Calculated properties

Compound  Symmetry  Method  Result
La2Bi2O7  P21  r2SCAN  formation energy from the elements -2.3 eV atom⁻¹
Cu4 S4 Zn1  I-42m  r2SCAN  shortest Cu–S bond length 2.28 Å; shortest Zn–S bond length 2.36 Å